{"compound": "Pb3Cd2Se5", "space_group": "C2/m", "system": "-1% biaxial strain in the (001) plane", "method": "MACE-MPA-0 (machine-learned potential)", "energy relative to the unstrained structure [meV per atom]": 1.480, "average in-plane stress (tensile positive) [GPa]": -0.870}
{"compound": "AgO", "space_group": "P42/mmc", "system": "-0.8% biaxial strain in the (001) plane", "method": "r2SCAN meta-GGA", "DOS near E_F (about ±0.2 eV) [states/eV per atom]": 0.447, "average Fermi velocity [10⁵ m/s]": 3.508, "energy relative to the unstrained structure [meV per atom]": 0.785, "average in-plane stress (tensile positive) [GPa]": -0.855}
{"compound": "GaAl2BN4", "space_group": "Cm", "method": "DFT (PBEsol)", "electron effective mass [mₑ]": 0.37}
{"compound": "Ge2SSe", "space_group": "Pmc21", "system": "+1.5% biaxial strain in the (001) plane", "method": "rev-vdW-DF2", "energy relative to the unstrained structure [meV per atom]": 2.680, "average in-plane stress (tensile positive) [GPa]": 1.344}
{"compound": "PbAl2HfO6", "space_group": "Imm2", "system": "-3% biaxial strain in the (010) plane, other dimensions held", "method": "DFT (PBE)", "hole eff. mass (directional harmonic avg.) [mₑ]": 1.237, "average in-plane stress (tensile positive) [GPa]": -14.29}
{"compound": "CrSnS4", "space_group": "Cmmm", "method": "DFT (PBE)", "mass per unit volume [g/cc]": 3.971, "mean nearest-neighbour distance [angstrom]": 2.396, "a-axis lattice constant [angstrom]": 8.172, "unit-cell edge length b [angstrom]": 8.210, "lattice constant c [angstrom]": 3.727, "average nearest-neighbor distance at the 6-coordinate Sn site [angstrom]": 2.565}
{"compound": "HfZrS4", "system": "2D sheet, +1% biaxial strain in its plane", "method": "DFT-LDA", "hole eff. mass (directional harmonic avg.) [mₑ]": 0.236}
{"compound": "hexagonal close-packed elemental tantalum", "method": "PET-OMAD-S (machine-learned potential)", "structural energy difference ΔE relative to the bcc phase [meV per atom]": 269.1}